When the gas-phase reaction MnCp(vtms)(CO)2 → MnCp(CO)2 + SiMe3(vinyl) (vtms: vinyltrimethylsilane) is calculated with PBE0-D3(BJ), the shortest Mn-C distance to the leaving ligand in the reactant is 2.121 Å, the longest Mn-C distance to the leaving ligand in the reactant is 2.158 Å, the total Wiberg-Mayer bond order to the leaving ligand is 0.85, the Bader charge on the leaving ligand in the reactant is -0.15 e and the electronic dissociation energy to unrelaxed fragments is 222 kJ/mol.